Q: What does r²SCAN give for Pt2MgSrSi2 (11-20) (space group P-3m1, No. 164) (8.5 Å film) (remark: doubtful)?
A: The density of states within about 0.2 eV of the Fermi level is 0.219 states/eV per atom.

Task: estimate the HSE06 result for a (001) film of Cu3Ni (about 13 Å thick ({10-10} on the underlying hexagonal axes), with Fe for the outermost Cu).
Answer: density of states within about 0.2 eV of the Fermi level 0.285 states/eV per atom, spin polarisation near the Fermi level -16.76 % and largest spin moment on one atom 3.316 μB

Task: estimate the r²SCAN result for AlRu4Ti5 (space group P4/mmm, No. 123).
Answer: density of states within about 0.2 eV of the Fermi level 0.494 states/eV per atom

Task: estimate the GGA-PBEsol result for rock-salt InSe.
Answer: density of states within about 0.2 eV of the Fermi level 0.485 states/eV per atom and mean Fermi velocity 8.741 10⁵ m/s

Q: What does LDA give for CoPtNi5 (space group R3m)?
A: The density of states within about 0.2 eV of the Fermi level is 1.511 states/eV per atom, the spin polarisation near the Fermi level is -73.83 % and the largest spin moment on one atom is 1.613 μB.

Task: estimate the N12 result for the (110) surface of Cu4Al (space group I4/m) (12.2 Å film).
Answer: density of states within about 0.2 eV of the Fermi level 0.301 states/eV per atom

Q: What does GGA-PBEsol give for the (100) surface of Fe5Pd7 (space group C2/m) (13.2 Å film)?
A: The density of states within about 0.2 eV of the Fermi level is 0.851 states/eV per atom, the spin polarisation near the Fermi level is -56.83 % and the largest spin moment on one atom is 3.185 μB.

Q: What does GGA-PBEsol give for SnRuLa (001) (space group C2/m, No. 12) (9.9 Å film)?
A: The density of states within about 0.2 eV of the Fermi level is 0.470 states/eV per atom.

Task: estimate the vdW-DF-cx result for Ni2MgCa2 (100) (space group Immm, No. 71) (12.4 Å film).
Answer: density of states within about 0.2 eV of the Fermi level 0.514 states/eV per atom

Q: What does r²SCAN+D3(BJ) give for a sheet of Cu2Te (space group Cmcm, No. 63) (1 layer)?
A: The density of states within about 0.2 eV of the Fermi level is 0.472 states/eV per atom.

Task: estimate the rev-vdW-DF2 result for NiPtRhW (100) (space group I-4m2, No. 119) (7.6 Å film).
Answer: density of states within about 0.2 eV of the Fermi level 1.110 states/eV per atom

Q: What does HSE06 give for In3Te (001) (space group Pnma, No. 62) (12.9 Å film) (remark: doubtful)?
A: The density of states within about 0.2 eV of the Fermi level is 0.326 states/eV per atom.

Task: estimate the r²SCAN result for Mo3Nb (110) (space group Fm-3m, No. 225) (11.2 Å film) (remark: doubtful).
Answer: density of states within about 0.2 eV of the Fermi level 0.709 states/eV per atom

Task: estimate the HSE12s result for Ru5V3 (100) (space group Pbam, No. 55) (13.0 Å film).
Answer: density of states within about 0.2 eV of the Fermi level 0.361 states/eV per atom

Task: estimate the r²SCAN+SOC result for PtIrGe2 (010) (space group P21/m, No. 11) (7.4 Å film).
Answer: density of states within about 0.2 eV of the Fermi level 0.475 states/eV per atom

Q: What does GGA-PBEsol give for RhHfGe (10-10) (space group P-62m, No. 189) (17.0 Å film)?
A: The density of states within about 0.2 eV of the Fermi level is 0.660 states/eV per atom.

Task: estimate the optB88-vdW result for a (110) film of CoIr2Ge4 (about 10 Å thick (on the ordered crystal's own axes), with Al for the outermost Ge).
Answer: density of states within about 0.2 eV of the Fermi level 0.604 states/eV per atom

Q: What does PBEsol+SOC give for MnCoS3 (space group P21/m, No. 11)?
A: The density of states within about 0.2 eV of the Fermi level is 0.458 states/eV per atom, the largest spin moment on one atom is 2.233 μB and the largest orbital moment on one atom, in size is 0.002 μB.

Q: What does HSE06 give for Sc4SiTe3 (space group I4/mmm)?
A: The density of states within about 0.2 eV of the Fermi level is 0.385 states/eV per atom.

Q: What does optPBE-vdW give for Al5Cu2Ni2Co (space group P4mm, No. 99)?
A: The density of states within about 0.2 eV of the Fermi level is 0.336 states/eV per atom and the largest spin moment on one atom is 0.485 μB.

Q: What does SCAN+rVV10 give for Sc2SbS (001) (space group Pnma, No. 62) (19.6 Å film)?
A: The density of states within about 0.2 eV of the Fermi level is 0.688 states/eV per atom.

Q: What does r²SCAN give for CuAg9 (space group P4/mmm, No. 123)?
A: The density of states within about 0.2 eV of the Fermi level is 0.265 states/eV per atom.

Q: What does rVV10 give for Rh2UGe2 (100) (space group P4/nmm, No. 129) (8.3 Å film) (remark: not the ground state)?
A: The density of states within about 0.2 eV of the Fermi level is 1.179 states/eV per atom, the spin polarisation near the Fermi level is 53.77 % and the largest spin moment on one atom is 1.822 μB.

Task: estimate the GGA-PBEsol result for Al3Co2Ti3 (space group P-62m, No. 189).
Answer: density of states within about 0.2 eV of the Fermi level 0.499 states/eV per atom, shear modulus (Hill average) 79.68 GPa, Young's modulus (Hill average) 202.6 GPa, elastic constant C11 261.9 GPa, elastic constant C12 102.0 GPa and elastic constant C13 96.50 GPa